| Crystal | Space group | Case | Functional | Remark | Result | lab value |
|---|---|---|---|---|---|---|
| BaSrTi2O6 | Cm | neutral Ti vacancy (site 1 of 2), 30-atom cell | PBEsol | - | M_tot per cell 4 μB; max. atomic spin moment ms 0.578 μB | - |
| TiMoN2 | P-6m2, no. 187 | - | PBEsol | - | formation energy -1.24 eV/atom | - |
| HfZrTi2S8 | P2, no. 3 | - | WC | - | formation energy -1.46 eV/atom | - |
| LaNi2Ge2(100) | I4/mmm, no. 139 | 4.2 Å thick layer | PBEsol | - | surface energy 1.39 J/m² | - |
| RuCuAl2(110) | P4/mmm, no. 123 | 8.6 Å thick layer | SevenNet-l3i5 (machine-learned potential) | - | surface energy 1.62 J/m² | - |
| AgCuS2 | P21/c | - | PBE | - | electronic DOS in a window of about ±0.2 eV centered on the Fermi energy 0.394 states/eV per atom | - |
| SrCa5 | C2/m, no. 12 | - | PBE | - | V/N 44.1 Å^3/atom | - |
| Ga3AsSb2 | Imm2 | (100) surface, 6.4 Å film | LDA | - | surface energy 0.70 J/m² | - |
| CdZnSSe(11-20) | P3m1, no. 156 | 8.2 Å thick layer | PET-OMat-S (machine-learned potential) | - | surface energy 0.16 J/m² | - |
| SiGe | R-3m | (0001) surface, 6.5 Å film, hydrogen-capped | PBE0@PBE | - | calculated VBM–CBM gap 2.67 eV | Si0.5Ge0.5 (alloy, amorphous): optical gap 1.45 eV (film, hydrogenated a-Si,Ge:H, about 50 at.% Ge, glow discharge, Tauc plot) |
| Pb2MoWO8 | I-4, no. 82 | - | PET-MAD-S 1.6 (machine-learned potential) | - | V/N 14.9 Å^3/atom | - |
| IrAl3 | Pm-3m | (111) surface, 6.7 Å film | revPBE | - | calculated VBM–CBM gap 0.00 eV | - |
| ordered Hf0.25Ti0.75O2 | Immm, no. 71 | Nb replacing Ti (Nb_Ti) (site 2 of 2), site fraction 1/9 | PW91 | doubtful: it includes the strain energy of another functional's geometry | substitutional energy 1.61 eV | - |
| cubic K2PtBr6 | Fm-3m | (111) surface, 11.5 Å film | SCAN | doubtful: it includes the strain energy of another functional's geometry | surface energy 0.08 J/m² | - |
| NaSb(001) | P21/c, no. 14 | 16.4 Å thick layer | r2SCAN | - | ionisation energy 3.52 eV | - |
| Au | Im-3m | (111) surface, 4.8 Å film | PBE | doubtful | electronic DOS in a window of about ±0.2 eV centered on the Fermi energy 0.220 states/eV per atom | - |
| Zn2SSe | P-4m2 | under +3% of biaxial strain in the (001) plane | HSE06@PBE | - | calculated maximum gap around the Fermi energy 2.326 eV; calculated energy gap between occupied and unoccupied states 2.326 eV | - |
| ordered Mg0.2Zn0.8S(100) | I-4, no. 82 | 4.3 Å thick layer | PBEsol | - | ionisation energy 6.37 eV | - |
| Hf3TiCN3 | P4mm, no. 99 | Nb replacing Hf (Nb_Hf) (next to 4 C and 2 N), 8.33% Nb-doped | rSCAN | - | electronic DOS in a window of about ±0.4 eV centered on the Fermi energy 0.304 states/eV per atom | - |
| SnSiGe2O8 | C2, no. 5 | - | HSE06@PBE | - | calculated VBM–CBM gap 4.77 eV | - |
| SrCu2O3 | Pmmn | (100) surface, 5.9 Å film | SevenNet-l3i5 (machine-learned potential) | - | surface energy 0.78 J/m² | - |
| gadolinium(III) chloride(0001) | P63/m, no. 176 | 8.1 Å thick layer | LDA | - | net magnetic moment μ 1.75 μ_B/atom | - |
| Si2CGe | P3m1 | (11-20) surface, 8.7 Å film | PBE | - | surface energy 0.20 J/m² | - |
| Rb3Bi | - | (0001) film, about 12 Å thick, with K for the outermost Rb | HSE03 | - | calculated VBM–CBM gap 0.36 eV | - |
| ordered Ge0.625Si0.375 | P3m1, no. 156 | neutral Ge vacancy (V_Ge) (site 4 of 5), Ge-rich environment, 32 atoms per supercell | PET-OMAD-S (machine-learned potential) | - | E_f 2.37 eV | - |
| carbon | - | substitutional Si impurity (Si_C) in a sheet, site fraction 1/32 | PBEsol | - | unit-cell parameter a 2.481 angstrom; geometric thickness (center to center of the outermost atoms) 1.242 angstrom; average distance from the dopant site to its 3 nearest neighbors 1.755 angstrom; ΔA_atom/A_atom 1.593 % | - |
| MgSn2Br6 | P-31m, no. 162 | neutral Mg-on-Sn antisite defect (Mg_Sn), 27-atom supercell | PBEsol | - | avg. 1NN radial relaxation around the defect (+ outward, − inward) -0.249 angstrom; largest displacement magnitude among host-lattice atoms 0.250 angstrom | - |
| ordered CdS0.5Se0.5 | P3m1, no. 156 | P replacing Se (P_Se), site fraction 1/9 | PBEsol | - | substitutional energy 2.05 eV | - |
| Rh2Cu(101) | I4/mcm, no. 140 | 7.3 Å thick layer | PBE | - | surface energy 1.25 J/m² | - |
| Hf5CN4 | Immm, no. 71 | - | PW91 | - | electronic DOS in a window of about ±0.4 eV centered on the Fermi energy 0.267 states/eV per atom | - |
| Ta2NbC3 | P-3m1 | (10-10) surface, 5.5 Å film | PBE | - | electronic DOS in a window of about ±0.2 eV centered on the Fermi energy 0.362 states/eV per atom | - |
| SnSi2Ge3(100) | I-4m2, no. 119 | H-capped slab of thickness 6.1 Å | PBEsol | - | electron affinity χ 3.48 eV | - |